First-principles data

barium copper sulfur fluoride (BaCuSF) (P4/nmm, no. 129) was studied in DFT (LDA), where its average electron effective mass equals 0.48 m0.
Within LAK, A-lanthana (-3.6% [0001] uniaxial strain, lateral dimensions fixed) is found to have an average electron effective mass of 1.22 m0.
rutile stannic oxide (P4$_{2}$/mnm, no. 136) ((001) plane strained biaxially by -0.5%) was studied in DFT-PBEsol, where its average electron effective mass equals 0.18 m0. When unstrained SnO2 (P42/mnm) is measured, the electron mass is 0.3 m_e (density-of-states).
Within DFT-r2SCAN, AgNCO (R3m, no. 160) is found to have an average electron effective mass of 0.65 m0.